MgZrPtPd [F-43m] by DFT-PBEsol => density of states within about 0.4 eV of the Fermi energy 0.605 states/eV per atom
tetragonal Pt9In2Bi [P4/mmm], neutral bismuth on the indium site (Bi_{In}), 24-atom supercell, elemental reference states by DFT-r2SCAN => formation energy E_f 1.93 eV
monoclinic CdAl4As2P2S [Pm] by DFT-PBEsol => directional harmonic mean hole mass ⟨1/mh*⟩⁻¹ 0.353 m_0, median photon energy of the optical transitions 4.571 eV, mixing energy relative to CdAl4P4S and CdAl4As4S in the R3m structure 4.377 meV per atom
monoclinic MgCd2Zn3Se6 [Cm], antimony atom occupying a cadmium lattice site (Sb_{Cd}) (site 2 of 2), 1 out of 6 by DFT-r2SCAN (remark: doubtful) => substitutional energy 2.95 eV
rhombohedral Mg4YCu2 [R-3m], (10-11) surface plane, t_film = 8.1 Å by DFT-r2SCAN => density of states within about 0.2 eV of the Fermi energy 0.548 states/eV per atom
monoclinic Ba2ZnAsSb [P2_1/m], (0 1 0) surface plane, t_film = 11.5 Å by HISS (remark: doubtful: it includes the strain energy of another functional's geometry) => surface energy 0.67 J/m^2
tetragonal HfAgZn [P4/nmm], (0 0 1) surface plane, t_film = 10.7 Å by MS0 => calculated E_gap 0.00 eV
cubic Fr2CuF6 [Fm-3m], neutral interstitial oxygen atom (O_{i}), simulation box of 36 atoms by r2SCAN+rVV10 => spin polarization near the Fermi level 99.52 %, total magnetic moment per cell 2 μ_B, maximum local spin moment 2.210 μ_B
tetragonal Mg2HgZnSe4 [I-4] by DFT-PBEsol => D_calc 5.072 g cm⁻³, average nearest-neighbor distance 2.505 Å, unit cell dimension a 5.900 Å, c lattice constant 11.86 Å, average distance from Hg to its 4 nearest neighbors 2.657 Å, average distance from Mg to its 4 nearest neighbors 2.569 Å
monoclinic TaMnFe2Co4As4 [Pm] by r2SCAN+rVV10 => magnetic moment 0.99 Bohr magnetons per atom
monoclinic NbSe2Br2 [C2/m] by DFT (LDA) => calculated E_gap 0.87 eV
tetragonal MoGaO4 [I4_1md], (1 1 0) surface plane, t_film = 4.6 Å by PET-OMat-S (machine-learned potential) => surface energy 0.90 J/m^2
monoclinic InGa7P6As2 [Cm] by PET-OMat-S (machine-learned potential) => G_VRH 41.92 GPa, isotropic Young's modulus in the Voigt–Reuss–Hill (VRH) scheme 104.2 GPa, Voigt-Reuss-Hill Poisson ratio ν_VRH 0.243, Vickers hardness HV from an empirical formula 6.330 GPa
rhombohedral CaCuF6 [R-3] by DFT-r2SCAN => density of states within about 0.4 eV of the Fermi energy 0.348 states/eV per atom, spin polarization near the Fermi level 98.80 %, maximum local spin moment 0.658 μ_B
orthorhombic Ti2NbB4 [Immm] by DFT (LDA) (remark: doubtful: it includes the strain energy of another functional's geometry) => formation energy from the elements -1.00 eV atom⁻¹
trigonal Ru3CuAl2 [P-3m1], (10-10) surface plane, t_film = 10.9 Å by DFT-r2SCAN => average nearest-neighbor distance 2.476 Å, film thickness (nucleus to nucleus) 9.523 Å, shortest interatomic distance 2.406 Å
TaRu2Ge [I4/mmm], (100) surface, 10.3 Å film by r2SCAN+SOC => density of states within about 0.2 eV of the Fermi energy 0.686 states/eV per atom
Hf3Fe [Cmcm] by SevenNet-0 (machine-learned potential) => G_VRH 10.69 GPa, isotropic Young's modulus in the Voigt–Reuss–Hill (VRH) scheme 30.92 GPa, highest Gamma-point phonon wavenumber of the calculated cell 193.3 cm^-1, Voigt-Reuss-Hill Poisson ratio ν_VRH 0.446, longitudinal wave velocity of the polycrystalline aggregate 2.953 km s⁻¹, vt (polycrystal) 0.921 km s⁻¹
In3AlPAs3 [Pm], neutral In interstitial, 32-atom cell by DFT-r2SCAN => greatest distance moved by any host atom 0.244 Å
Ta3Nb4 [I4/mmm], (110) surface, 4.6 Å film by DFT-PBEsol => E_vac − EF 4.57 eV
orthorhombic Na3POS3 [Cmc2_1], neutral phosphorus self-interstitial (P_{i}), simulation box of 32 atoms by GW (G0W0 from r2SCAN) => calculated largest gap near EF 2.668 eV, calculated HOMO-LUMO energy gap ΔEHL 2.668 eV
monoclinic ordered In0.5Al0.5Se [Cc] by DFT-PBEsol => volume 25.8 Å^3/atom
orthorhombic LaRhSn2 [Cmcm], (1 0 0) surface plane, t_film = 4.5 Å by DFT-r2SCAN => density of states within about 0.2 eV of the Fermi energy 0.580 states/eV per atom
tetragonal Sr2Pt3PdSi4 [P-4m2], neutral silicon vacancy defect (v_{Si}) (site 1 of 3), simulation box of 30 atoms by DFT-r2SCAN => density of states within about 0.4 eV of the Fermi energy 0.492 states/eV per atom
monoclinic H4FeO2Br2 [C2/m], neutral oxygen vacancy defect (v_{O}), 36-atom supercell, elemental reference states by SCAN+rVV10 (remark: doubtful: it includes the strain energy of another functional's geometry) => formation energy E_f 3.80 eV
tetragonal Zr4Ag [I4/m], (1 1 0) surface plane, t_film = 15.1 Å by DFT (LDA) (remark: doubtful: it includes the strain energy of another functional's geometry) => surface energy 2.47 J/m^2
SrMoO4 [Cmcm] by HSE12 => calculated lowest direct bandgap 6.131 eV
A15 Nb3Si, cadmium atom occupying a niobium lattice site (Cd_{Nb}), 1 out of 24 by DFT-HSE06 => density of states within about 0.4 eV of the Fermi energy 0.645 states/eV per atom
tetragonal Hf5MoFe4 [P4/mmm], (1 1 0) surface plane, t_film = 8.8 Å by r2SCAN+rVV10 (remark: doubtful: it includes the strain energy of another functional's geometry) => surface energy 2.46 J/m^2
monoclinic Ba2Ta2O7 [C2/m] by MACE-MPA-0 (machine-learned potential) => lowest optical-branch frequency at the BZ center (negative for an imaginary mode) 60.60 cm^-1
HfPt2S6 [R-3], sheet, 2 layers by rVV10 => energy of cleavage 0.42 J/m^2
monoclinic IrSbP [P2_1/c], (0 0 1) surface plane, t_film = 11.5 Å by WC => E_vac − EF 4.76 eV